crystal  symmetry  case  theory  remark  result
bare Mo(110)  -  reaction ZnEt2 → ZnEt* + Et* (ZnEt2 = diethylzinc) at a full inhibitor layer of (dimethylamino)trimethylsilane (bound by SiMe3(NMe2) → SiC5H14N* + ½ H2; 2.0 per nm²), 1.54 nm² cell, gas at 10 Pa  transition-state theory on rev-vdW-DF2//r2SCAN+rVV10  not checked against measurements; a lower path may exist; from a constrained structure, not a true saddle; the inhibitors move aside, over an unknown barrier; the top may be a constrained point on the way into the layer; with estimated vibrations  log10 of net reaction events per site per second at 150 °C, disregarding competing reactions -1.7; log10 of net reaction events per site per second at 250 °C, disregarding competing reactions -1.5; log10 of net reaction events per site per second at 350 °C, disregarding competing reactions -1.5
gaseous Zn(NMe2)2  -  name: bis(dimethylamido)zinc  ωB97M-V//ωB97X-D3(BJ)  -  N 2p weight in the hole orbital created by vertical ionization 75 %; H 1s weight in the hole orbital created by vertical ionization 18 %; root-mean-square (RMS) radius of the orbital from which the electron is removed in vertical ionization 1.5 angstrom
gas-phase dissociative ionization e⁻ + BH2(NHtBu) → BH2 + NHtBu⁺ (rearranged) + 2 e⁻  -  -  PBE0-D3(BJ)//ωB97X-D3(BJ)  not checked against measurements  Eth (thermochemical, 0 K) 10.67 eV
unimolecular decomposition PdS⁻ → Pd⁻ + S in vacuum  -  -  ωB97M-V//ωB97X-D3(BJ)  not checked against measurements  0 K dissociation energy 4.00 eV
an O vacancy with added 2 F near the interface of Al2O3 on Al0.25Ga0.75N(0001)  -  1.1 Å into the amorphous Al2O3 from interface 2, the N face, (000-1), of Al0.25Ga0.75N against Al2O3  HISS  one site in one model; the defect moves or rebonds away from this site; not checked against measurements  reaction energy ΔE of passivation by atom exchange with F2 molecules, for a Fermi level in the middle of the Al0.25Ga0.75N band gap (ΔE < 0 if exothermic) -9.51 eV; passivation reaction energy (negative if exothermic) from 2 HF, releasing H2 (Fermi level at mid-gap of Al0.25Ga0.75N) -3.43 eV
regular Hf atom (as a self-trapping site) near the interface of amorphous HfO2 on amorphous SiO2  -  1.7 Å into the amorphous HfO2 from interface 1, at a site bonded to 6 O  hybrid DFT (HSE06)  one site in one model; this method missed its lab check  U_eff (q = -1) 0.38 eV
Ru  P63/mmc, No. 194  substrate-free layer, 1.35 nm thick, parallel to the (11-20) plane, 10 atomic layers, 300 K, current along [1-100]  PBEsol on rescaled r2SCAN geometries  not checked against measurements; functionals differ widely on its moments  ballistic conductance per unit width for a Fermi level shift of -0.2 eV 11.7 G₀/nm; ballistic conductance per unit width for a Fermi level shift of -0.1 eV 13.6 G₀/nm; ballistic conductance per unit width for a Fermi level shift of +0.1 eV 13.8 G₀/nm; ballistic conductance per unit width for a Fermi level shift of +0.2 eV 15.6 G₀/nm
clean AlN(10-10)  -  N atom (in C4H13N2Si; bonded to 2 C and Si) of reacted SiH(NMe2)3 (split into C4H13N2Si (on Al and N) and C2H6N (on Al)), coverage 1.08 per nm²  PBEsol ΔSCF on r2SCAN+rVV10 geometries  not checked against measurements; other products may be lower  N 1s core-level shift relative to N bonded to 2 C and Si in gas-phase SiH(NMe2)3 -0.28 eV
initially bare monoclinic ZrO2(-111), after replacing 3.0 O per nm² by 2 Br each  -  1.33 nm² cell  r2SCAN+rVV10  -  number of cleaved back bonds in the supercell 0.0
gas-phase DI process e⁻ + OCH2CF3 → 2e⁻ + CF3⁺ + HCHO  -  parent molecule: 2,2,2-trifluoroethoxyl radical  CCSD(T)//ωB97X-D3(BJ)  not checked against measurements  Eth (thermochemical, 0 K) 9.81 eV
amorphous In-Ga-Zn-O (In:Ga:Zn = 1:3:6)  -  Zn atom (bonded to 5 O; 2.84 Å from the defect) at interstitial H (charge +1; as a hydroxyl; nearest metals Zn at 2.2 Å, Zn at 2.4 Å, Zn at 2.4 Å, Ga at 2.6 Å and Zn at 2.8 Å)  DFT (r2SCAN)  such values missed their lab check; a learned potential made the glass; includes a lasting rearrangement of the glass  ⁶⁷Zn quadrupolar coupling constant C_Q -21.2 MHz; EFG asymmetry parameter η 0.23
water-solvated SiH2(OH)-SnH3  -  before any attack on the bond shown by the dash  B3LYP-D4/C-PCM  -  Si–Sn distance to the leaving group 2.585 angstrom